Calculated properties

When Zn₃Au₁₂Mn (P6̄m2, #187) is calculated with r²SCAN, the V/N is 16.7 Å3/atom. We ran r²SCAN on YPm₁₅Se₈O₄₈ (P1, #1) and found that its E_f is -2.50 eV/atom. When the (001) facet of Zr₃Ca₄O₁₀ (Pbca, #61) is calculated with r²SCAN, the surface formation energy is 0.97 J/m^2. When BeCd₄S₅ (I4̄, #82) is calculated with r2SCAN+U, scaled to measurement, the Mn²⁺ emission energy (r2SCAN+U) is 2.19 eV. When rhombohedral dibismuth tritelluride (R3̄m, #166) (scheme: MBD-FI, parts: layers) is calculated with HSE06+TS (on r2SCAN+rVV10's structures), the exfoliation energy from HSE06 with the Tkatchenko–Scheffler correction is 16.6 meV Å⁻². When Sc₄SbS₃ (P6₃/mmc, #194) is calculated with r²SCAN, the V/N is 19.4 Å3/atom. We ran r2SCAN+rVV10 on the (001) facet of LuGa₃N₂₀O₅₆ (I4̄, #82) and found that its surface formation energy is 0.22 J/m^2. When AlGeTe (R3̄m, #166) is calculated with r²SCAN, the E_f is -0.35 eV/atom. When Sr₃GeO₅ (I4/mcm, #140) is calculated with r²SCAN, the B0 is 88 GPa. When the (100) facet of VAl₂O₅ (Cmcm, #63) is calculated with r2SCAN+U+rVV10, the surface formation energy is 1.41 J/m^2. We ran r2SCAN+U+rVV10 on the (110) facet of diiron nickel tetraoxide (NiFe₂O₄) (P4₁22, #91) and found that its surface formation energy is 1.72 J/m^2. We ran GGA-PBEsol on BaPb3-type yttrium trialuminide and found that its modulus of rigidity is 57 GPa and its E-modulus is 137 GPa.